First-principles data

DFT-r2SCAN gives an O atom (bonded to 2 In and 1 Ga; 3.74 Å from the defect) at an O vacancy holding one H (charge -1; as H on metal; the missing O was bonded to 3 In; nearest metals In at 1.9 Å, In at 2.0 Å, In at 2.4 Å, In at 3.0 Å and Ga at 3.5 Å) in a-InGaZnO (In:Ga:Zn = 3:2:1) (remark: not checked against measurements; a learned potential made the glass; metals trap two of the electrons, and in HSE06 such forms are almost never as stable as charge +1; without the cell's charged background, about 0.2 eV higher per unit of positive charge; with the core hole its sign may differ) an initial-state O 1s core-level binding energy shift relative to the O average in the defect-free film of -0.07 eV and a change in the atom's initial-state O 1s binding energy on introducing the defect of -0.11 eV. DFT-r2SCAN gives an O atom (bonded to 1 In and 2 Ga; 3.05 Å from the defect) at interstitial H (charge -1; as a hydroxyl; nearest metals Ga at 2.4 Å, Ga at 2.7 Å, Ga at 2.7 Å, In at 2.7 Å and In at 2.8 Å) in amorphous In-Ga-Zn oxide (In:Ga:Zn = 1:3:2) (remark: not checked against measurements; a learned potential made the glass; metals trap two of the electrons, and in HSE06 such forms are almost never as stable as charge +1; without the cell's charged background, about 0.2 eV higher per unit of positive charge; with the core hole its sign may differ) an initial-state O 1s core-level binding energy shift relative to the O average in the defect-free film of 0.06 eV and a change in the atom's initial-state O 1s binding energy on introducing the defect of 0.07 eV.